Formula; Space group; System; Method; Remark; Result
Ti2CN; I41/amd; F migration by the interstitial mechanism, at rest F takes a site of N and pushes that atom out, at the highest saddle for diffusion in three dimensions, F next to 3 Ti and 2 N and 2 C, host N displaced off the lattice sites; r²SCAN; -; "F Bader charge -0.79 e; Bader atomic volume of fluorine 7.8 Å3"
gaseous GeCl2(OMe); -; name: dichloro(methoxo)germanium; binary-encounter-Bethe (BEB) theory on Hartree-Fock orbitals with an ωB97M-V threshold; this method missed its lab check; σ_max (total electron-impact ionization) 12.9 Å²
reaction SiHCl₃* → SiHCl₂* + Cl* on Si-terminated PtSi(011) (axes b < a < c) precovered with 15.8 Si per nm²; -; slab cell with a surface area of 1.58 nm²; RPBE//rev-vdW-DF2; "the search may have missed a lower arrangement of the layer; the saddle is mainly another motion than the bond's breaking; the reactant is unbound in this method, so this means little"; E_TS − E_IS, with the adsorbed reactant as initial state 0.78 eV
InGaZnO₄ (indium gallium zinc oxide); P2/m; Mg-for-Zn substitution adjacent to a N-for-O substitution, ordered cation arrangement, at the O site with 2 Ga and 2 Zn nearest neighbours, mean distance 2.03 Å, net magnetization 1 μB in charge state +2 and 0 μB in charge state +1, metastable structure in charge state +2; r²SCAN; "one charge is never the lowest (negative U); the pair isn't bound at some charges; such values missed their lab check"; "1D effective phonon energy ħΩ, charge +2, +2/+1 CCD 35 meV; ΔE_rel at q = +1, initial geometry q = +2 1.40 eV; Huang-Rhys parameter for charge state +1, from the relaxed geometry of charge state +2 35; 1D effective phonon energy ħΩ, charge +1, +2/+1 CCD 37 meV"
wurtzite AlN with Zn on 16.7% of the cation sites and Si on 16.7% of the cation sites; -; (0001) film at -3% biaxial strain, one quasi-random Al32Zn8Si8N48 cell, uniform polarization reversal through the layered hexagonal structure; r²SCAN+rVV10; -; "volume per cation site (TS) 20.00 Å3; axial ratio c/a of the saddle-point configuration 1.702; calculated energy band gap (at the transition state) 2.58 eV"
Ti₂AlC; P6₃/mmc; Cd-for-Ti substitution; r²SCAN; -; "Cd Bader charge -0.06 e; magnetic moment on the Cd atom 0 Bohr magnetons; relaxation volume 4.8 Å3; d_min(Cd-C) 2.44 angstrom; d_min(Cd-Al) 2.79 angstrom; d_min(Cd-Ti) 3.08 angstrom"
O vacancy near the interface of nitrided SiO2 on 4H-SiC(11-20); -; 2-coordinated site (all Si) in amorphous SiO₂, 5.3 Å away from interface 1; HSE; "one site in one model; a metastable level; this method missed its lab check"; "ε(+2/+1) − E_VBM, 4H-SiC 0.13 eV; thermodynamic charge-transition level ε(+2/+1) below the conduction-band minimum of 4H-SiC 3.01 eV; Fermi level above the amorphous SiO₂ VBM at which charge states +2 and +1 have equal formation energy 2.69 eV; E_C − E_t (+2/+1, a-SiO₂) 4.78 eV"
a shorted capacitor of polar (Pca21) Hf0.5Zr0.5O2 (111) between Ru(0001) electrodes; -; 6 cation planes thick, ordered alloy, hcp Ru strained to fit the film, abrupt single-domain model, polarization counted from cubic fluorite, with Sc in place of all the outermost cations and 1/2 O removed for each outermost cation at its top interface, polarized toward the top interface; RPBE on r²SCAN+rVV10 geometries; not checked against measurements; out-of-plane internal field E_int in the film (positive if parallel to the polarization) 2.2 MV/cm
Si(100)-(2×1), with one OH and one H on each dimer, and every OH on the same side of the row; -; reaction O-H* + Ta(NMe2)5 → O-Ta(NMe2)4* + HNMe2 (first ligand exchange), 1.18 nm² cell; HSE06-D3(BJ)//r²SCAN+rVV10; its k-points omit Γ, so the gap may be too wide; slab ε_LUMO referenced to the vacuum level (after the step, any evolved gas removed) -2.70 eV
α-quartz SiO₂(0001) surface with 9.7 geminal silanols/nm²; -; band of the Si-O stretch of OH bonded to Si (2 modes per cell) at the reacting site before the step O-H* + HfCl4 → O-HfCl3* + HCl, 1.4 nm² per periodic cell; GGA-PBEsol; such values missed their lab check in r2SCAN+rVV10; ω_harm (intensity-weighted mean) 927 cm-1
OH-terminated β-Ga₂O₃(010) with 5.8 terminal and 5.8 bridging hydroxyls per nm²; -; "C atom (in C9H21O3Ti; bonded to H, O and 2 C; C-O 1.44 Å, C-C 1.51 to 1.52 Å; one of 2 alike) of the adsorbed product of the step O-H* + Ti(OiPr)4 → O-Ti(OiPr)3* + iPrOH, surface coverage 0.73 nm⁻²"; r²SCAN ΔSCF on r²SCAN+rVV10 geometries; "its lab check passed, but had no case like this; the product may have lower forms"; BE(C 1s) relative to E_vac of the surface prior to adsorption (single-line experimental calibration) 291.20 eV
Ge4Se3S; P-1; interstitial K, an ordered alloy; DD-RSH-CAM; "the guest may have taken a host atom's site; this charge state isn't settled"; shortest K–S bond length, q = -1 2.94 angstrom
Zn₂SiO₄ glass; -; reaction Zn-O + H2 → Zn-H + H-O of one molecule with one Zn-O bond, for one 3.36 Å bond chosen for a low-energy transition state, attacked Zn bonded to 3 O, leaving O bonded to 1 Si and 2 Zn at 65°, 113° and 139° to that bond; r²SCAN+rVV10; "a learned potential made the glass; other bonds change too; reducing the cations instead may be far more favourable; the attacked bond doesn't fully break; a higher saddle may lie on the way; counted from a lower form of the glass"; ZPE correction to the TS energy (relative to the gas-phase molecule and the empty glass) 0.09 eV
Nb₂N (niobium subnitride); P3̄1m; Cl interstitial defect, alternative local-minimum site for Cl (6 Nb, 1 N neighbours, host N displaced off lattice), 2.07 Å from the nearest ideal Nb position; r²SCAN; -; "Cl Bader charge -1.15 e; Bader atomic volume of chlorine 14.1 Å3"
Ge(111), with one H on each top Ge atom; -; "etch step (*Ge)Ge(OH)3 + H2O(g) + NH3(g) → *GeH + Ge(OH)4(g) + NH3(g) (H2O breaking the last Ge-Ge back bond, with NH3 as the proton's relay; once the site has reacted with 2 H2O), 1.25 nm² cell"; rev-vdW-DF2//r²SCAN+rVV10; "r2SCAN+rVV10 missed its lab check on barriers; may include the relief of strain in an etched pit"; reverse activation energy relative to the adsorbed products 0.46 eV
fluorine-passivated α-Al₂O₃(0001) with 15.3 fluorine atoms per nm²; -; ligand transfer F* + AlCl2(CH3) → Cl* + AlFCl(CH3), which hands Cl to a top Al atom (originally bonded to 3 O and 3 F), 1.37 nm² slab cell; RPBE//r²SCAN+rVV10; "r2SCAN+rVV10 missed its lab check on barriers; a surface atom is also pulled from its site; the product has a lower form"; overall barrier height with desorption, max(E_j − E_i) for state j after state i 1.95 eV
HfZrO4; Pc; Al on Zr's site next to Ta on Hf's site, polar orthorhombic phase, Hf and Zr in alternate (001) planes, charge +1, spin 1/2, about C1 symmetry, nucleus: Ta with 7 O at 1.93 to 2.22 Å, part of the defect, 3.25 Å from the atom with the most spin; r²SCAN on HSE06 geometries; a lower, rearranged state exists; local spin population from Voronoi analysis -0.003 electrons
monoclinic hafnium dioxide; P2₁/c; hafnium–oxygen divacancy, at the O site with 3 Hf neighbors (average distance 2.08 Å), spin moment 2 μB in the +2 charge state and 1 μB in the +1 charge state; HISS; -; "configuration-coordinate difference ΔQ between the q = +2 and q = +1 equilibrium geometries 3.21 amu^½ Å; largest single-atom relaxation between charge states +2 and +1 0.21 angstrom"
gas-phase protonolysis Al(CH₃CH(CH₃)O)(CH₃)₂ + CH₃CH₂OH → Al(CH₃CH(CH₃)O)(CH₃CH₂O)(CH₃) + CH₄; -; -; PW6B95-D3(BJ)//ωB97X-D3(BJ); -; enthalpy change of the reaction at 298 K -143.6 kJ mol⁻¹
CH₃CH₂CHCH₂/Rh(100); -; -; rev-vdW-DF2; -; "d(C_ads–Rh_surf), shortest 2.13 angstrom; max. C-C bond length (adsorbate) 1.52 angstrom"
amorphous In-Ga-Zn oxide (In:Ga:Zn = 2:3:1); -; "Zn atom (bonded to 4 O; 3.71 Å from the defect) at an O vacancy (charge 0; the missing O was bonded to 1 In and 2 Ga; nearest metals Ga at 1.6 Å, In at 1.7 Å, Ga at 2.8 Å, Ga at 3.2 Å and Ga at 3.6 Å)"; r²SCAN; "such values missed their lab check; a learned potential made the glass; includes a lasting rearrangement of the glass"; "C_Q (e²qQ/h) of ⁶⁷Zn 21.2 MHz; quadrupolar asymmetry parameter η_Q 0.30"
zinc-blende InP; F-43m; Nb on In's site, in its lowest form at each charge; r²SCAN; -; "Ω_rel at q = 0 -3.7 Å3; strain derivative of the formation energy in charge state 0 under tensile biaxial strain in the (001) plane 14 meV/%; ∂E_form/∂ε for [110] uniaxial loading with free lateral relaxation, tensile strain positive, charge 0 7 meV/%"
Mg in place of one Si atom 2.6 Å below the Si/Ti-terminated Ti5Si3(0001) surface; -; -; BEEF-vdW on rescaled rev-vdW-DF2 geometries; "the same calculation in rev-vdW-DF2 missed its lab check on pure metals; run without spin, though it may be magnetic"; ΔE_sub (Mg from Mg(s), Si to Si(s)) 3.24 eV
fluorinated anatase TiO2(101), with 5.2 terminal F and 5.2 bridging F per nm², after adsorbing 3.4 HF per nm²; -; 1.16 nm² slab cell; r²SCAN+rVV10; a rebuilt layer, which a real surface needn't reach; "mean Bader charge on the unmodified surface, lifted O bonded to 2 added H -1.18 e; mean Bader charge of lifted surface O bonded to 2 H from the added atoms, after modification -1.20 e; average length of the intact O–Ti back bonds before surface modification (lifted surface O bonded to 2 added H) 1.966 angstrom; mean interatomic distance r(O–Ti) in the modified structure for intact back bonds of outward-displaced surface O coordinated by 2 added H 2.076 angstrom"